Simulation summary

1. Si(OEt)4 adsorbed on hydroxylated α-Al2O3(0001), with 15.3 bridging OH per nm², adsorbed as the whole molecule, 0.73 per square nanometre: r2SCAN+rVV10 length of the shortest O-H···O H-bond, measured from the surface H atom to the acceptor 1.90 Å, largest change in C-O bond length on adsorption 0.019 Å
2. SF4 on NH-terminated TiN(111), with 1 ML NH in the next-layer N sites, adsorbed as the whole molecule, 1.08 per square nanometre: r2SCAN+rVV10 (remark: an idealized termination) shortest donor-H-to-acceptor distance in N-H···F hydrogen bonds from the surface 2.17 Å, largest change in S-F bond length on adsorption 0.033 Å
3. MeSO3H adsorbed on β-Si3N4(0001) with 6.0 F and 6.0 NH per nm², adsorbed as the whole molecule, 0.67 per square nanometre: r2SCAN+rVV10 min. d(H···F), H-bond with the adsorbed molecule's O-H as the donor 1.79 Å, largest change in S-O bond length on adsorption -0.022 Å
4. bis(1-dimethylamino-2-propoxo)nickel adsorbed on α-cristobalite SiO2(101) with 4.9 single silanols per nm², adsorbed as the whole molecule, 0.61 per square nanometre: r2SCAN+rVV10 length of the shortest O-H···O H-bond, measured from the surface H atom to the acceptor 1.54 Å, largest change in C-O bond length on adsorption 0.023 Å, largest change in Ni-O bond length on adsorption 0.020 Å, largest change in Ni-N bond length on adsorption 0.015 Å
5. HNMe2 adsorbed on Si0.5Ge0.5(100), with OH on each dimer's Si and H on its Ge, on alternate sides of the row, adsorbed as the whole molecule, 0.82 per square nanometre: r2SCAN+rVV10 (remark: one random arrangement of the alloy) shortest donor-H-to-acceptor distance in O-H···N hydrogen bonds from the surface 1.59 Å, largest change in C-N bond length on adsorption 0.011 Å
6. SiH3(NMe2) adsorbed on θ-TaN(0001), with a full layer of NH in the places of the next N, coverage 1.12 per nm², intact: r2SCAN+rVV10 (remark: an idealized termination) length of the shortest N-H···N H-bond, measured from the surface H atom to the acceptor 2.20 Å, largest change in Si-H bond length on adsorption 0.012 Å
7. MeNH2 adsorbed on Si(100)-(2×1), with one OH and one H on each dimer, and every OH on the same side of the row, adsorbed as the whole molecule, 0.85 per square nanometre: r2SCAN+rVV10 shortest donor-H-to-acceptor distance in O-H···N hydrogen bonds from the surface 1.59 Å, largest change in C-H bond length on adsorption -0.008 Å, largest change in N-H bond length on adsorption 0.007 Å, largest change in C-N bond length on adsorption 0.005 Å
8. acetylacetone (enol) adsorbed on hydroxylated rutile SnO2(110), with 4.7 terminal OH and 4.7 bridging OH per nm², adsorbed as the whole molecule, 0.78 per square nanometre: r2SCAN+rVV10 length of the shortest O-H···O H-bond, measured from the surface H atom to the acceptor 1.73 Å, largest change in O-H bond length on adsorption -0.017 Å
9. H2O on a GaAs(110) slab terminated by one OH per top Ga atom and one H per top As atom, adsorbed as the whole molecule, 0.74 per square nanometre: r2SCAN+rVV10 (remark: the surface is metastable, as it has a lower form; at best metastable, as a reacted form is lower in r2SCAN+rVV10) shortest hydrogen bond (O-H···O), adsorbate H to acceptor 1.68 Å, largest change in O-H bond length on adsorption 0.028 Å
10. EtSH adsorbed on AlN(0001), with NH2 on three in four of the top Al atoms and NH3 on the rest, coverage 1.00 per nm², intact: r2SCAN+rVV10 (remark: the slab has an unscreened polarization field) min. d(H···N), H-bond with the adsorbed molecule's S-H as the donor 2.30 Å, largest change in S-H bond length on adsorption 0.010 Å
11. EtCOOH adsorbed on 4H-SiC(0001), with one OH on each top Si atom, coverage 1.02 per nm², intact: r2SCAN+rVV10 (remark: an idealized termination) shortest hydrogen bond (O-H···O), adsorbate H to acceptor 1.68 Å, largest change in O-H bond length on adsorption 0.028 Å, largest change in C-O bond length on adsorption -0.026 Å, largest change in C-C bond length on adsorption 0.017 Å
12. O3 on an amorphous Si2N2O substrate functionalized with NH2 (1.7/nm²), OH (3.4/nm²) and NH (3.4/nm²), adsorbed as the whole molecule, 0.85 per square nanometre: r2SCAN+rVV10 (remark: the gap nearly closes, so it's sensitive to the cell and method; one small patch, and a learned potential made the glass; the surface is metastable, as it has a lower form; at best metastable, as a reacted form is lower in r2SCAN+rVV10) shortest donor-H-to-acceptor distance in N-H···O hydrogen bonds from the surface 2.19 Å, largest change in O-O bond length on adsorption 0.016 Å